{"formula": "amorphous HfO2 on amorphous In3GaZn2O8", "case": "O atom (bonded to 1 H at 0.96 Å, 1 Zn at 2.07 Å and 2 Hf at 2.28 to 2.53 Å; bonded to the added H; 0.3 Å into the amorphous In3GaZn2O8 from the interface) at N on O's site with added H (charge +6; 1.2 Å into the amorphous In3GaZn2O8 from the interface) in a stack", "xc": "HSE06", "remark": "one small model of the interface; includes a wider rearrangement of the stack; atoms move off their sites", "IAO-derived net atomic charge q(O) in the ground state [e]": -0.89}